1. Al2 Ga1 In1 N4 in P4̄2m, #111, under +6.75% shear between [110] and [001]: PBE+D3(BJ) mean electronic relative permittivity 5.689, long-wavelength refractive index (mean over directions) 2.385